Task: estimate the GAM result for a neutral Pd vacancy (V_Pd) (next to 3 Mg, 6 Pd, 4 Sc and 1 Sn) in MgSc2Pd4Sn (R-3m) (32-atom cell).
Answer: near-Fermi-level density of states (DOS, window half-width ≈ 0.4 eV) 0.519 states/eV per atom

Q: What does r2SCAN meta-GGA give for the neutral B interstitial (B_i) in BaSrCa2Pt (P4/mmm) (30-atom cell, from the pure elements)?
A: The defect formation energy is 1.4 eV.